First-principles data

compound	symmetry	functional	film k at 248 nm	index of refraction of the film at 248 nm
ZrTi3Ta16N24	P312	r2SCAN, with independent particles	1.63	2.77